Simulation summary

## Nb0.267Ta0.733N [P-6m2], randomly mixed alloy
DFT (r2SCAN) results
atomic volume: 10.8 Å³/atom

## ZrMnSi2(103) surface [Immm], terminated by a half-occupied layer of ZrSi2, with a half-occupied layer of Mn, a half-occupied layer of ZrSi2 and 2 Si beneath
DFT (r2SCAN) results
surface energy per unit area: 1.82 J/m2

## β-barium pentafluoroaluminate, yttrium-for-barium substitution, Wyck. 4e, frac. coords [0.28, 0.23, 0.02]
r2SCAN with HSE06 band edges results
zero-phonon line energy E_ZPL for capture of a hole by the defect with charge 0: 8.59 eV
d_FC (hole capture, initial charge state 0): 1.77 eV
average phonon energy for hole capture in charge state 0: 50 meV
classical barrier ΔE_b for non-radiative hole capture in the 0 charge state: 6.54 eV
emission peak energy for radiative hole capture in charge state 0: 6.81 eV
PL FWHM (300 K, hole capture, initial charge 0): 0.81 eV

## PrNi2P2 [I4/mmm]
DFT (r2SCAN) results
nearest-neighbour bond length d(Ni–P): 2.28 Å
nearest-neighbour bond length d(Pr–P): 3.07 Å

## CoBO3 [R-3c], hydrogen in an interstitial position
r2SCAN with HSE06 band edges results
number of unpaired electrons in the +1 charge state: 0.00
number of unpaired electrons in the 0 charge state: 1

## Zn2Sn2AsP3(110) surface [C2], terminated by a half-occupied layer of Zn, with P beneath, from the bulk band edges
DFT (r2SCAN) results
IP: 5.16 eV

## K2NiF4-type barium orthostannate, small electron polaron
DFT (r2SCAN) results
remark: no self-trapped carrier was found
E_ST: 0.00 eV

## α-quartz silicon dioxide, antimony-for-silicon substitution
r2SCAN with HSE06 band edges results
zero-phonon line energy E_ZPL for capture of a hole by the defect with charge -1: 4.24 eV
d_FC (hole capture, initial charge state -1): 1.48 eV
average phonon energy for hole capture in charge state -1: 65 meV
classical barrier ΔE_b for non-radiative hole capture in the -1 charge state: 1.29 eV
emission peak energy for radiative hole capture in charge state -1: 2.76 eV
PL FWHM (300 K, hole capture, initial charge -1): 0.79 eV

## Al4GeO8 [C2/m], vacant germanium site, in the growth limit that most favours this defect
r2SCAN with HSE06 band edges results
remark: further charges may be stable
formation energy (E_F = E_g/2): 6.91 eV

## ZnP4O11 [P-1], (010) surface, ending in O over O, 2 O, P, PO, P and O, from the bulk band edges
DFT (r2SCAN) results
IP: 8.99 eV

## BiMo2O7(O3) [P21/m]
r2SCAN+rVV10 results
exfoliation energy: 27.9 meV/Å^2
energy per atom required to isolate a layer from the bulk: 78 meV per atom
exfoliation energy E_exf with the layer frozen at its bulk geometry: 35.4 meV/Å^2

## Sr3ScP3 [P21/c], zirconium-for-scandium substitution
r2SCAN+rVV10 with HSE06 band edges results
zero-phonon line energy E_ZPL for capture of a hole by the defect with charge 0: 1.65 eV
d_FC (hole capture, initial charge state 0): 0.24 eV
average phonon energy for hole capture in charge state 0: 34 meV
lower-bound Huang-Rhys factor for capture of a hole by the defect with charge 0: 7.1
classical barrier ΔE_b for non-radiative hole capture in the 0 charge state: 2.05 eV
emission peak energy for radiative hole capture in charge state 0: 1.41 eV

## bonaccordite (Ni2FeO2(BO3)), (001)-oriented surface, terminated by a half-occupied layer of Ni3O4, with NiFe2O6B2 beneath
r2SCAN+U results
calculated band gap energy at the crystal face: 1.64 eV

## zinc telluride, native tellurium interstitial, in the growth limit that most favours this defect
r2SCAN+rVV10 with HSE06 band edges results
formation energy (charge +2, Fermi level at VBM): 2.52 eV
formation energy (charge +1, Fermi level at VBM): 2.41 eV
formation energy (charge 0, Fermi level at VBM): 2.76 eV
formation energy (charge -1, Fermi level at VBM): 5.79 eV
formation energy (charge -2, Fermi level at VBM): 8.27 eV

## PrOBr [P4/nmm], Pr vacancy
r2SCAN+rVV10 with HSE06 band edges results
number of unpaired spins in the +3 charge state (4f electrons not counted): 0.00
number of unpaired spins in the +2 charge state (4f electrons not counted): 1
number of unpaired spins in the +1 charge state (4f electrons not counted): 0.00
number of unpaired spins in the -2 charge state (4f electrons not counted): 1
number of unpaired spins in the -3 charge state (4f electrons not counted): 0.00

## Y3Al5O12, N migration by the vacancy mechanism, garnet, on O's site, paired with a vacancy of O, charge +1
hybrid DFT (HSE06) results
remark: this method missed its lab check
three-dimensional diffusion barrier: 1.30 eV

## trirutile V2WO6(100) surface, terminated by 3 O, with V2W beneath, from the bulk band edges
hybrid DFT (HSE06) results
E_vac − E_CBM: 5.11 eV

## V5CrSi2 [P-4m2], (100) surface, ending in half a plane of V over V2Si
DFT (r2SCAN) results
work function Φ: 3.96 eV

## SrCuInS3 [P21/m], F on S's site, site 2e at 0.56 0.25 0.84
r2SCAN with HSE06 band edges results
number of unpaired electrons in the +1 charge state: 0.00
number of unpaired electrons in the 0 charge state: 1
number of unpaired electrons in the -1 charge state: 0.00
number of unpaired electrons in the -3 charge state: 0.00

## CdIn4As4S [R3m], arsenic antisite on the sulfur site
r2SCAN+rVV10 with HSE06 band edges results
(0/-1) thermodynamic transition level above the valence band edge: 0.04 eV
(0/-1) thermodynamic transition level below the conduction band edge: 0.44 eV

## Mg2Cd2TeSe3 [C2], (001) surface, ending in half a plane of Se over Mg, from the bulk band edges
r2SCAN+rVV10 results
IP: 6.42 eV

## SrBi2O6(0001) surface [P-31m], terminated by a half-occupied layer of Sr, with 3 O beneath, from the bulk band edges
hybrid DFT (HSE06) results
E_vac − E_CBM: 3.82 eV

## rutile stannic oxide, complex of an aluminum-for-tin substitution and an aluminum-for-tin substitution
PBE0 results
E_bind (> 0 is attractive) for Al_Sn^{0} + Al_Sn^{+1} → (Al_Sn–Al_Sn)^{+1}: 0.35 eV
E_bind (> 0 is attractive) for Al_Sn^{0} + Al_Sn^{0} → (Al_Sn–Al_Sn)^{0}: 0.27 eV
E_bind (> 0 is attractive) for Al_Sn^{-1} + Al_Sn^{0} → (Al_Sn–Al_Sn)^{-1}: 0.37 eV
E_bind (> 0 is attractive) for Al_Sn^{-1} + Al_Sn^{-1} → (Al_Sn–Al_Sn)^{-2}: -0.44 eV

## SrSbF5(010) surface [Pbcm], terminated by 2 F, with Sb beneath, from the bulk band edges
DFT (r2SCAN) results
IP: 7.36 eV

## Y0.75Nb0.25B2 [P6/mmm], randomly mixed alloy
DFT (r2SCAN) results
average Nb–B bond length: 2.60 Å
average Y–B bond length: 2.65 Å

## 2H-tungsten diselenide, aluminum-for-tungsten substitution
r2SCAN+rVV10 with HSE06 band edges results
remark: further charges may be stable
(0/-1) thermodynamic transition level above the valence band edge: 0.54 eV
(0/-1) thermodynamic transition level below the conduction band edge: 0.96 eV

## TlIn2PaCl8 [P2/m]
hybrid DFT (HSE06) results
calculated E_g (monolayer): 1.89 eV

## ErPdSn [P-62m], (11-21) surface, ending in 2 Pd over 2 Er
DFT (r2SCAN) results
work function Φ: 3.67 eV

## orthorhombic lanthanum gallate [Pnma], lanthanum antisite on the gallium site
hybrid DFT (HSE06) results
(+1/0) thermodynamic transition level above the valence band edge: 0.61 eV
(+1/0) thermodynamic transition level below the conduction band edge: 4.81 eV

## Ru0.35Mo0.65S2 [R3m], randomly mixed alloy
r2SCAN+rVV10 results
atomic volume: 18.1 Å³/atom

## CuCdVO4(111) surface [Cmcm], terminated by a half-occupied layer of Cd, with O beneath
DFT (r2SCAN) results
isotropic surface stress f (tensile positive): -0.7 N/m

## Na2AuBi(100) surface [Cmcm], Na-terminated, with AuBi beneath, from the bulk band edges
hybrid DFT (HSE06) results
E_vac − E_CBM: 1.92 eV